DFT results

bare silicon (001) surface with a 2×1 reconstruction, band of the rock of SbH2 bonded to Si (one mode per cell) at the reacting site after the step SbH3(g) → SbH2* + H* (at the two atoms of one dimer (bare Si and bare Si)), 2.4 nm² cell by r2SCAN+rVV10 (remark: not checked against measurements; this method's intensities are noisy on Si and Ge, and weak ones by twofold or more; the product may have lower forms) → infrared intensity (per cell, field normal to the surface) 3.7 km/mol
hydroxylated (101) face of α-cristobalite SiO2 with 4.9 OH nm⁻² present as single silanols, band of the Si-O stretch of O bonded to two Si (mixed with the O-Si stretch of SiH3 bonded to O; one mode per cell) at the reacting site before the step O-SiH3* + H2O → O-SiH2(OH)* + H2 (earlier: SiH3(NiPr2) binds at O-H and loses NiPr2 as HNiPr2), 1.6 nm² cell by rev-vdW-DF2 (remark: not checked against measurements) → infrared intensity (per cell, field normal to the surface) 220 km/mol